First-principles data

Task: estimate the r2SCAN shifted to the HSE06 gap result for Li4ZrRuO6 (#5).
Answer: calculated onset above band gap 0.17 eV, onset of direct absorption at 10 per μm 2.29 eV, direct absorption at 589 nm 3.6 per μm and efficiency of an ideal solar cell 0.5 μm thick by direct absorption 16.9 %

Q: What does r2SCAN shifted to the HSE06 gap give for Li2TaNbRu2Si2 (P-4m2)?
A: The calculated onset above band gap is 1.23 eV, the onset of direct absorption at 10 per μm is 2.16 eV, the direct absorption at 589 nm is 0.30 per μm and the efficiency of an ideal solar cell 0.5 μm thick by direct absorption is 6.3 %.

Q: What does r2SCAN+rVV10 shifted to the HSE06 gap give for Rb4La3NpSe8 (R-3m)?
A: The calculated onset above band gap is 0.10 eV, the onset of direct absorption at 10 per μm is 3.85 eV, the direct absorption at 589 nm is 0.42 per μm and the efficiency of an ideal solar cell 0.5 μm thick by direct absorption is 18.2 %.

Q: What does r2SCAN shifted to the HSE06 gap give for Na2NiS2 (#36)?
A: The calculated onset above band gap is 0.56 eV, the onset of direct absorption at 10 per μm is 3.20 eV, the direct absorption at 589 nm is 0.00 per μm and the efficiency of an ideal solar cell 0.5 μm thick by direct absorption is 4.0 %.

Task: estimate the r2SCAN shifted to the HSE06 gap result for BaCeN2 (#194).
Answer: calculated onset above band gap 0.27 eV, onset of direct absorption at 10 per μm 2.20 eV, direct absorption at 589 nm 5.7 per μm and efficiency of an ideal solar cell 0.5 μm thick by direct absorption 22.4 %

Q: What does r2SCAN shifted to the HSE06 gap give for CoSbP (#61)?
A: The calculated onset above band gap is 0.39 eV, the onset of direct absorption at 10 per μm is 1.46 eV, the direct absorption at 589 nm is 40 per μm and the efficiency of an ideal solar cell 0.5 μm thick by direct absorption is 19.7 %.

Q: What does r2SCAN shifted to the HSE06 gap + spin-orbit coupling give for LiTlTe2 (I-42d)?
A: The calculated onset above band gap is 0.05 eV, the onset of direct absorption at 10 per μm is 1.81 eV, the direct absorption at 589 nm is 29 per μm and the efficiency of an ideal solar cell 0.5 μm thick by direct absorption is 31.5 %.

Task: estimate the r2SCAN+rVV10 shifted to the HSE06 gap result for Fr2NbBr5Cl (#107).
Answer: calculated onset above band gap 0.21 eV, onset of direct absorption at 10 per μm 3.01 eV, direct absorption at 589 nm 0.13 per μm and efficiency of an ideal solar cell 0.5 μm thick by direct absorption 5.3 %

Task: estimate the r2SCAN shifted to the HSE06 gap + spin-orbit coupling result for Tl2BaSe2 (#166).
Answer: calculated onset above band gap 0.28 eV, onset of direct absorption at 10 per μm 2.49 eV, direct absorption at 589 nm 1.1 per μm and efficiency of an ideal solar cell 0.5 μm thick by direct absorption 20.5 %

Task: estimate the r2SCAN+rVV10 shifted to the HSE06 gap result for K2AuAt (#11).
Answer: calculated onset above band gap 0.14 eV, onset of direct absorption at 10 per μm 1.94 eV and efficiency of an ideal solar cell 0.5 μm thick by direct absorption 26.1 %

Task: estimate the r2SCAN+rVV10 shifted to the HSE06 gap result for Li3Mg5GeBi3 (#160).
Answer: calculated onset above band gap 0.21 eV, onset of direct absorption at 10 per μm 1.99 eV, direct absorption at 589 nm 18 per μm and efficiency of an ideal solar cell 0.5 μm thick by direct absorption 25.3 %

Task: estimate the r2SCAN+rVV10 shifted to the HSE06 gap result for C10H10N4PtS4 (#2).
Answer: calculated onset above band gap 0.01 eV, onset of direct absorption at 10 per μm 1.03 eV, direct absorption at 589 nm 19 per μm and efficiency of an ideal solar cell 0.5 μm thick by direct absorption 25.4 %

Q: What does r2SCAN shifted to the HSE06 gap give for Ca3IrO6 (#148)?
A: The calculated onset above band gap is 0.06 eV, the onset of direct absorption at 10 per μm is 2.43 eV, the direct absorption at 589 nm is 0.00 per μm and the efficiency of an ideal solar cell 0.5 μm thick by direct absorption is 15.3 %.

Task: estimate the r2SCAN+U shifted to the HSE06 gap result for Nd3MoO7 (P212121) (remark: 4f levels left out).
Answer: calculated onset above band gap 0.18 eV, onset of direct absorption at 10 per μm 3.48 eV, direct absorption at 589 nm 0.00 per μm and efficiency of an ideal solar cell 0.5 μm thick by direct absorption 10.1 %

Q: What does r2SCAN shifted to the HSE06 gap give for Bi2MgMnS4Cl2 (#12)?
A: The calculated onset above band gap is 0.23 eV, the onset of direct absorption at 10 per μm is 3.18 eV, the direct absorption at 589 nm is 0.00 per μm and the efficiency of an ideal solar cell 0.5 μm thick by direct absorption is 8.3 %.

Task: estimate the r2SCAN shifted to the HSE06 gap result for BaAg2TiS4 (#23).
Answer: calculated onset above band gap 0.02 eV, onset of direct absorption at 10 per μm 2.44 eV, direct absorption at 589 nm 4.6 per μm and efficiency of an ideal solar cell 0.5 μm thick by direct absorption 31.3 %